transition-state theory on optB88-vdW//r²SCAN+rVV10 predicts that the reaction ethanedithiol → C2H5S2* + H* (by S-H scission; ethanedithiol = 1,2-ethanedithiol) on Cu (111), bare (0.88 nm² cell, gas at 10 Pa) (remark: r2SCAN+rVV10 missed its lab check on sticking probabilities; assumes that the H is carried off) has a log10 of the net rate per site in s⁻¹, ignoring competing reactions (150 °C) of 4.4, a log10 of the net rate per site in s⁻¹, ignoring competing reactions (250 °C) of 4.4, a log10 of the net rate per site in s⁻¹, ignoring competing reactions (350 °C) of 4.2 and a log10 of the net rate per site in s⁻¹, ignoring competing reactions (450 °C) of 3.9.

dielectric-dependent r²SCAN hybrid on r²SCAN geometries gives Si_i at the 30° Shockley partial in elemental silicon (Si) (Fd-3m, no. 227) (Burgers vector 1/6⟨112⟩, line along ⟨110⟩, glide plane (111), core structure: glide set, with its core atoms paired along the line, one defect per 15.4 Å of line) (remark: the same calculation in r2SCAN missed its lab check) a binding energy to the dislocation (positive if they attract, Fermi level at mid-gap, charge 0 at the core and +2 in the bulk) of 1.58 eV.

harmonic transition-state theory on rev-vdW-DF2 gives the reaction Ru(CH2CHCHCH2)(PhEt)* + O* → Ru(CH2CHCHCH2)* + cyclo[C(CH2CH3)CH(O)CHCHCHCH]* on Ru(10-15) (PhEt: ethylbenzene) (remark: this method missed its lab check on barriers; the path may rise further; a much lower path may exist; only an estimate, as no saddle converged) a log10 of the forward rate constant in s⁻¹ (200 °C, per site at unit coverages) of -23.1, a log10 of the forward rate constant in s⁻¹ (300 °C, per site at unit coverages) of -17.4, a log10 of the forward rate constant in s⁻¹ (400 °C, per site at unit coverages) of -13.3 and a log10 of the backward rate constant in s⁻¹ (300 °C, per site at unit coverages) of -16.6.

RPBE+D4 predicts that interstitial N at the coincidence interface of Pnma NiSi(010) with two sheets of graphene (one solute atom per 1.13 nm², matched at 4:21 surface cells, rotated by 12.6°, graphene strained by 2.4% and 1%) (remark: the same calculation in r2SCAN missed its lab check; an idealized interface, with no sites tried inside the graphene) has a Rice-Wang change in the work of separation per solute atom (negative if embrittling) (solute on the graphene fracture surface) of 5.52 eV.

HSE06 + one-dimensional multiphonon theory predicts that S_{O} in bixbyite diindium trioxide (net spin 1 μB at charge +1 and 0 μB at charge 0) (remark: one charge is never the lowest (negative U); the host also self-traps holes; from an extrapolated curve; such values missed their lab check badly, and real capture can be far faster) has a direct multiphonon capture cross-section at 300 K (hole capture at charge 0) of 2.2e-15 cm², a direct multiphonon capture cross-section at 150 K (hole capture at charge 0) of 2.9e-15 cm², a direct multiphonon capture cross-section at 450 K (hole capture at charge 0) of 1.8e-15 cm², a direct multiphonon capture coefficient at 300 K (hole capture at charge 0) of 1.1e-08 cm³/s and an activation energy of the capture cross-section near 300 K (hole capture at charge 0) of -0.01 eV.

r²SCAN-D4//ωB97X-D3(BJ) gives the gas-phase dissociative ionization e⁻ + Ir(MeCp)(cod) → Ir(cod)⁺ + MeCp + 2 e⁻ (cod: 1,5-cyclooctadiene) (remark: not checked against measurements) a thermochemical threshold energy at 0 K of 10.55 eV.

PBE0-D3(BJ)//ωB97X-D3(BJ) gives the reactant complex for gas-phase oxidative addition of HI to W(CO)₅ to give WHI(CO)₅ (singlet) (remark: not checked against measurements) an enthalpy at 298 K relative to the separated reactants of -83.5 kJ/mol.

optB88-vdW//rev-vdW-DF2 predicts that the reaction Al(CH3)3F* → Al(CH3)2F* + CH3* on Al-terminated Al3Ti(110) (remark: the same calculation in rev-vdW-DF2 missed its lab check) has an activation barrier from the adsorbed reactant of 0.25 eV.

B3LYP-D4/C-PCM predicts that the transition state in the aqueous cleavage of the Al-N bond of [Al(OH)3-NH2]⁻ (a cluster model of AlN in an alkali) by acid hydrolysis with H3O⁺ (3 further explicit waters, etchant at 1 mol/L, hydrolysis; at this point: Al-N breaks) has a Al-N distance (bond to the leaving group) of 3.046 Å and a magnitude of the imaginary frequency of 137 cm-1.

CCSD(T)//ωB97X-D3(BJ) predicts that the unimolecular decomposition of NbCl₄(g) to NbCl₃(g) and Cl(g) (remark: not checked against measurements) has a bond dissociation energy at 0 K of 4.09 eV.

rev-vdW-DF2 predicts that *CH₃C(CH₂)NC + *O → *CH₃C(CH)NC + *OH on Ni(111) (remark: not checked against measurements) has a reaction energy (each species adsorbed separately) of 0.11 eV.

r2SCAN predicts that the recoil ejection of O from the surface of rearranged form of bare β-Ga2O3(010) (kick along the outward normal to the O atom, which has 2 O-Ga bonds to the surface and is outermost, 1.37 nm² cell at 0 K) (remark: not checked against measurements) has a frozen-atom removal energy (to take neutral O far away with every atom frozen) of 6.33 eV.

rev-vdW-DF2//r²SCAN+rVV10 gives an inhibitor layer of hexamethyldisilazane (bound by SiMe3(NHSiMe3) → SiC3H10N* + SiC3H9*) on Mo (110), bare (1.54 nm² cell) (remark: r2SCAN+rVV10 missed its lab check on layers' densities and losses) a reaction energy per added molecule (from 0 to 0.7 per nm²) of -2.29 eV, a reaction energy per added molecule (from 0.7 to 1.3 per nm²) of -2.22 eV and a reaction energy per added molecule (from 1.3 to 2 per nm²) of 0.69 eV.

harmonic transition-state theory on optB88-vdW//rev-vdW-DF2 gives the decomposition of chemisorbed or physisorbed HCN to surface-bound CN and H on Al/Ni-terminated NiAl(110) (remark: the same calculation in rev-vdW-DF2 missed its lab check on barriers) a log10 of the forward rate constant in s⁻¹ (200 °C) of 3.4, a log10 of the forward rate constant in s⁻¹ (300 °C) of 5.1, a log10 of the forward rate constant in s⁻¹ (400 °C) of 6.4, a log10 of the backward rate constant in s⁻¹ (300 °C, per site at unit coverages) of 3.7 and a log10 of the reaction probability per collision from the gas (300 °C) of -1.9.

ωB97X-D3(BJ) gives the product complex of the gas-phase protolysis CoCp(CO)2 + HCOOH → Co(HCOO)(CO)2 + CpH (singlet) a Co-C distance (bond that the reaction breaks) of 2.02 Å, a Co-C Mayer bond order (bond that the reaction breaks) of 2.56, a H-O distance (bond that the reaction breaks) of 2.32 Å, a H-O Mayer bond order (bond that the reaction breaks) of 0.00, a Co-O distance (bond that the reaction forms) of 1.98 Å and a Co-O Mayer bond order (bond that the reaction forms) of 0.64.

LDA predicts that rock salt Ga0.75Sc0.25N with compensating vacancies on 4.17% of the cation sites and compensating vacancies on 4.17% of the N sites (stress-free, one quasi-random Ga34Sc12N46 cell) has a lattice constant a of 4.284 Å.

transition-state theory on r²SCAN+rVV10 predicts that the reaction [C4H7O2]* + Ru(EtCp)2 → EtCp* + [C4H7O2]Ru(EtCp) (Ru(EtCp)2 = bis(ethylcyclopentadienyl)ruthenium) at a full inhibitor layer of butanoic acid (bound by nPrCOOH + OH* → C4H7O2* + H2O; 3.4 per nm²) on amorphous SiO2 with 4.1 OH per nm² (1.45 nm² cell, gas at 10 Pa) (remark: not checked against measurements; a higher saddle may lie on the way; from a constrained structure, not a true saddle; one patch of a glass that a learned potential made; the slab has a lower form; with estimated vibrations) has a log10 of the prefactor of the reaction from the adsorbed state in s⁻¹ (250 °C) of 11.1 and a log10 of the rate constant of the reaction from the adsorbed state in s⁻¹ (250 °C) of -28.4.

r²SCAN-D4//ωB97X-D3(BJ) gives gaseous SiO(OH) (name: hydroxooxosilicon) (remark: not checked against measurements) a vertical ionization energy of 10.31 eV, an adiabatic ionization energy of 9.28 eV, a vertical electron affinity of 1.96 eV, an adiabatic electron affinity of 2.32 eV and an anion vertical detachment energy of 2.65 eV.

transition-state theory on optB88-vdW//r²SCAN+rVV10 (no better than guessing on published processes) predicts that the initial uptake of MoO2Cl2 after the inhibitor (dimethylamino)trimethylsilane (100 Pa; a full layer wherever it stays) on natively oxidised tungsten (modelled by amorphous WO₃ with 4.1 OH per square nanometre) against amorphous HfO₂ with 6.7 OH per square nanometre (precursor at 10 Pa) (remark: r2SCAN+rVV10 missed its lab check on sticking probabilities; first steps on ideal surfaces, not a film's selectivity; one patch of a glass that a learned potential made; this approach missed its lab check on selectivity; uptake on oxidised W is rough) has a log10 of the uptake rate on oxidised W over that on HfO2 (250 °C) of -13.2.

r²SCAN-D4//ωB97X-D3(BJ) gives gaseous La(OMe) (name: methoxolanthanum) (remark: not checked against measurements) an adiabatic ionization energy of 5.24 eV, a vertical electron affinity of 0.47 eV, an adiabatic electron affinity of 0.51 eV and an anion vertical detachment energy of 0.58 eV.

scalar-relativistic CCSD(T) predicts that a neutral Cl atom interacting with a neutral La atom in vacuum (lowest electronic state found, spin-unrestricted) (remark: unlike r2SCAN's) has a net number of unpaired spins (2.2 Å apart) of 0.00.

LAK on r²SCAN geometries gives an O atom (bonded to 1 Ga and 2 Zn; 2.43 Å from the defect) at interstitial H (charge +1; as a hydroxyl; nearest metals Ga at 2.6 Å, In at 2.8 Å, Ga at 2.9 Å, Zn at 3.0 Å and Zn at 3.4 Å) in low-density amorphous structure of InGaZnO₄ at 4.75 grams per cubic centimetre (remark: such values missed their lab check; a learned potential made the glass) a quadrupole coupling C_Q of ¹⁷O of 3.39 MHz.

rev-vdW-DF2 gives the transition state for diffusion of F into the Si-terminated CoSi2(111) surface (the most weakly bound atom of an adsorbed layer of 4.0 F atoms/nm² (2 per cell), with the others left on the surface, between its most stable site up to 2.58 Å deep and that 2.58 to 5.16 Å deep) (remark: a whole plane shifted sideways, so it may depend on the slab's size; the saddle leads to a state with a displaced host atom) a largest displacement of a host atom (in the cell, from all its F atoms together) of 0.97 Å and a strain energy of the host lattice (in the cell, from all its F atoms together) of 3.04 eV.

harmonic transition-state theory on r²SCAN+rVV10//rev-vdW-DF2 predicts that the reaction Mo((CH3)3CN)(N(CH3)2)* → Mo((CH3)3CN)* + N(CH3)2* on Si-terminated Mo5Si3(110) (remark: the same calculation in rev-vdW-DF2 missed its lab check on barriers; the barrier may be too low, as DFT didn't follow the whole path) has a log10 of the backward rate constant in s⁻¹ (300 °C, per site at unit coverages) of 4.4.

optB88-vdW//rev-vdW-DF2 gives *CH₂C(O)O + *O → *CHC(O)O + *OH on Rh(111) (remark: the same calculation in rev-vdW-DF2 missed its lab check) an activation barrier from the separately adsorbed reactants of 1.75 eV.

r²SCAN on r²SCAN+rVV10 geometries predicts that a substrate-free ZrO₂ film with a thickness of 16 cation layers, cut parallel to the (101) plane of the polar Pca21 crystal (polar axis c, bare, faces named by its polarization as cut) (remark: not checked against measurements; the film left that phase as it relaxed, and what it became depends on the search) has an excess energy per surface area (mean of both faces, relative to the crystal) of 1.898 J/m², an energy relative to the bulk monoclinic (P21/c) phase of 324.5 meV per cation and a vacuum level at the polarization's positive face minus that at its negative face of 0.00 eV.

optB88-vdW//r²SCAN+rVV10 gives the reaction Si-H* + Ge2H6 → Si-GeH2(GeH3)* + H2 on 2×1 reconstruction of the Si₀.₅Ge₀.₅ (100) surface terminated with one hydrogen per dimerized atom (1.22 nm² cell) (remark: r2SCAN+rVV10 missed its lab check on barriers; one random arrangement of the alloy) an activation barrier (from the adsorbed state) of 1.98 eV and a transition-state energy (relative to the separated reactants) of 1.52 eV.

r²SCAN+rVV10//rev-vdW-DF2 gives the reaction CH3Br* → CH3* + Br* on Si-terminated NbSi2(10-12) (remark: not checked against measurements) a reaction energy (each species adsorbed separately) of -2.14 eV.

PBE0-D3(BJ)/SMD//B3LYP-D4 gives the reaction Si(OH)₃-OHf(OH)₃ + HF (aqueous Si–O cleavage, Hf silicate cluster model) (3 further explicit waters, etchant at 1 mol/L, associative path) (remark: this method missed its lab check; the change with temperature is unreliable; the metal has fewer neighbors than in many solids, so may react far more easily than its film; the metal may hold too few waters; forms with a further bridge, which can be much lower, were left out) a log10 of the Eyring rate per bond in s⁻¹ (80 °C, 1 mol/L of etchant) of 3.4.

r²SCAN+rVV10 + transition-state theory with a kT/h prefactor gives an O vacancy near the amorphous Al₂O₃/β-Ga₂O₃(-201) interface (0.7 Å into the amorphous Al2O3 from interface 2, total charge 0, reaction: the O vacancy + H2 → 2 H on its cations) (remark: one path at one site in one model; not checked against measurements) a log10 of the zero-point-corrected reverse rate per second (at 125 °C) of -8.1 and a log10 of the zero-point-corrected reverse rate per second (at 400 °C) of 0.7.

RPBE//rev-vdW-DF2 gives adsorbed NH on silicon-terminated MoSi₂(10-11) (hexagonal polymorph) (remark: the same calculation in rev-vdW-DF2 missed its lab check) a formation energy (against NH3(g) and H2(g)) of -0.18 eV.

ωB97M-V/SMD//B3LYP-D4 with no outer waters predicts that [Ni(C₅H₇O₂)(H₂O)₄]⁺ in aqueous solution (octahedral, triplet, ligand bound by 2 carbonyl O; ligand, in any protonation state: acetylacetonate) has an intrinsic atomic orbital charge on Ni of 1.38 e, an intrinsic atomic orbital charge on the acetylacetonate ligand of -0.73 e, a mean intrinsic atomic orbital charge per water ligand of 0.09 e, an intrinsic atomic orbital charge on the most positive H of 0.433 e and a spin population on Ni of 1.76.